First-principles data

AlHMe2 adsorbed on amorphous SiO2 with 4.1 OH per nm² (adsorbed without dissociation, 0.69/nm²) was studied in RPBE-D3//r2SCAN+rVV10 (remark: the same calculation in r2SCAN+rVV10 missed its lab check; one small patch, and a learned potential made the glass; counts from the monomer, though the vapour can be largely dimers; the surface is metastable, as it has a lower form; at best metastable, as a reacted form is lower in r2SCAN+rVV10), where its energy of adsorption, negative when adsorption is favorable equals -1.08 eV.

HNEt2 adsorbed on Si(100)-(2×1), with one H on each dimer atom (coverage 0.85 per nm², intact) was studied in HSE06-D3//r2SCAN+rVV10 (remark: not checked against measurements), where its energy of adsorption, negative when adsorption is favorable equals -0.43 eV.

CoCp2 adsorbed on fluorinated monoclinic HfO2(001), with 7.6 bridging F per nm² (adsorbed without dissociation, 0.95/nm²) was studied in r2SCAN+rVV10 (remark: not checked against measurements; one of several forms of this termination; the surface is metastable, as it has a lower form), where its energy of adsorption, negative when adsorption is favorable equals -1.04 eV.